First-principles data

ZnInAsTe in Pmm2, temperature: 300 / DFT-r2SCAN / highest principal lattice thermal conductivity (LTC) at 300 K from an r2SCAN phonon BTE calculation: 10.26 W m-1 K-1 / lattice contribution to the thermal conductivity at 300 K (directional average, single isotope per element, r2SCAN + BTE): 9.23 W m-1 K-1 / τ_4ph⁻¹/τ_tot⁻¹ for heat-carrying modes (r2SCAN-BTE, T = 300 K): 14.2 % / phonon mean free path at which the normalized cumulative κL reaches 0.5 (BTE with r2SCAN, T = 300 K): 95.3 nm / κph,a (300 K, r2SCAN BTE): 9.16 W m-1 K-1 / lattice thermal conductivity along the b axis at 300 K (BTE, r2SCAN): 10.26 W m-1 K-1
iron diboride in Pnma / DFT-r2SCAN / highest principal lattice thermal conductivity (LTC) at 300 K from an r2SCAN phonon BTE calculation: 56.94 W m-1 K-1
Mg3SeS2 in Cc / DFT-r2SCAN / highest principal lattice thermal conductivity (LTC) at 300 K from an r2SCAN phonon BTE calculation: 14.75 W m-1 K-1
CaNb4O10 in P1 / DFT-r2SCAN / highest principal lattice thermal conductivity (LTC) at 300 K from an r2SCAN phonon BTE calculation: 3.77 W m-1 K-1
Ag2Ga2Te3Se in C2 / r2SCAN+rVV10 / highest principal lattice thermal conductivity (LTC) at 300 K from an r2SCAN phonon BTE calculation: 1.11 W m-1 K-1
MgZn4S5 in I-4, temperature: 300 / r2SCAN+rVV10 / highest principal lattice thermal conductivity (LTC) at 300 K from an r2SCAN phonon BTE calculation: 21.64 W m-1 K-1 / lattice contribution to the thermal conductivity at 300 K (directional average, single isotope per element, r2SCAN + BTE): 22.10 W m-1 K-1 / τ_4ph⁻¹/τ_tot⁻¹ for heat-carrying modes (r2SCAN-BTE, T = 300 K): 14.0 % / phonon mean free path at which the normalized cumulative κL reaches 0.5 (BTE with r2SCAN, T = 300 K): 313.7 nm / κph,a (300 K, r2SCAN BTE): 21.64 W m-1 K-1 / lattice thermal conductivity along the b axis at 300 K (BTE, r2SCAN): 21.64 W m-1 K-1
sanbornite (barium disilicate) / DFT-r2SCAN / highest principal lattice thermal conductivity (LTC) at 300 K from an r2SCAN phonon BTE calculation: 2.95 W m-1 K-1
Cd5Te4S in R3m / r2SCAN+rVV10 / highest principal lattice thermal conductivity (LTC) at 300 K from an r2SCAN phonon BTE calculation: 3.27 W m-1 K-1
In2Se2S in P61, temperature: 300 / DFT-r2SCAN / highest principal lattice thermal conductivity (LTC) at 300 K from an r2SCAN phonon BTE calculation: 1.66 W m-1 K-1 / lattice contribution to the thermal conductivity at 300 K (directional average, single isotope per element, r2SCAN + BTE): 1.61 W m-1 K-1 / τ_4ph⁻¹/τ_tot⁻¹ for heat-carrying modes (r2SCAN-BTE, T = 300 K): 8.6 % / phonon mean free path at which the normalized cumulative κL reaches 0.5 (BTE with r2SCAN, T = 300 K): 79.9 nm / κph,a (300 K, r2SCAN BTE): 1.56 W m-1 K-1 / lattice thermal conductivity along the b axis at 300 K (BTE, r2SCAN): 1.56 W m-1 K-1
ZnBe3Te4 in P-43m / DFT-r2SCAN / highest principal lattice thermal conductivity (LTC) at 300 K from an r2SCAN phonon BTE calculation: 24.18 W m-1 K-1
LiGaSi in F-43m / DFT-r2SCAN / highest principal lattice thermal conductivity (LTC) at 300 K from an r2SCAN phonon BTE calculation: 11.38 W m-1 K-1
Zn3Ga2O6 in R3m / DFT-r2SCAN / highest principal lattice thermal conductivity (LTC) at 300 K from an r2SCAN phonon BTE calculation: 10.95 W m-1 K-1
ZrSnO4 in Cmmm / DFT-r2SCAN / highest principal lattice thermal conductivity (LTC) at 300 K from an r2SCAN phonon BTE calculation: 39.19 W m-1 K-1 / relative increase in r²SCAN κ_lat at T = 300 K on removing phonon-isotope scattering: 2.86 %
cadmium tellurate in Pbcn / DFT-r2SCAN / highest principal lattice thermal conductivity (LTC) at 300 K from an r2SCAN phonon BTE calculation: 6.39 W m-1 K-1
lead aluminate in Ama2 / DFT-r2SCAN / highest principal lattice thermal conductivity (LTC) at 300 K from an r2SCAN phonon BTE calculation: 2.75 W m-1 K-1
CaBi4O9 in P2/c / r2SCAN+rVV10 / highest principal lattice thermal conductivity (LTC) at 300 K from an r2SCAN phonon BTE calculation: 1.95 W m-1 K-1
SrGaAsO in P63mc / DFT-r2SCAN / highest principal lattice thermal conductivity (LTC) at 300 K from an r2SCAN phonon BTE calculation: 10.67 W m-1 K-1
Al2SiS in I-42d / DFT-r2SCAN / highest principal lattice thermal conductivity (LTC) at 300 K from an r2SCAN phonon BTE calculation: 24.13 W m-1 K-1
LaTeCl in P4/nmm / r2SCAN+rVV10 / highest principal lattice thermal conductivity (LTC) at 300 K from an r2SCAN phonon BTE calculation: 4.59 W m-1 K-1
gallium(III) telluride in Cc / r2SCAN+rVV10 / highest principal lattice thermal conductivity (LTC) at 300 K from an r2SCAN phonon BTE calculation: 3.75 W m-1 K-1
Cu2BeGeTe4 in I-4 / r2SCAN+rVV10 / highest principal lattice thermal conductivity (LTC) at 300 K from an r2SCAN phonon BTE calculation: 12.92 W m-1 K-1
rubidium tetraperoxotantalate in I-42m / DFT-r2SCAN / highest principal lattice thermal conductivity (LTC) at 300 K from an r2SCAN phonon BTE calculation: 0.80 W m-1 K-1
Zn3BeS4 in I-42m, temperature: 300 / DFT-r2SCAN / highest principal lattice thermal conductivity (LTC) at 300 K from an r2SCAN phonon BTE calculation: 19.67 W m-1 K-1 / lattice contribution to the thermal conductivity at 300 K (directional average, single isotope per element, r2SCAN + BTE): 20.05 W m-1 K-1 / τ_4ph⁻¹/τ_tot⁻¹ for heat-carrying modes (r2SCAN-BTE, T = 300 K): 9.4 % / phonon mean free path at which the normalized cumulative κL reaches 0.5 (BTE with r2SCAN, T = 300 K): 241.0 nm / κph,a (300 K, r2SCAN BTE): 18.45 W m-1 K-1 / lattice thermal conductivity along the b axis at 300 K (BTE, r2SCAN): 18.45 W m-1 K-1
Hg2SnSiP4 in I-4 / DFT-r2SCAN / highest principal lattice thermal conductivity (LTC) at 300 K from an r2SCAN phonon BTE calculation: 2.12 W m-1 K-1 / relative increase in r²SCAN κ_lat at T = 300 K on removing phonon-isotope scattering: 1.0 %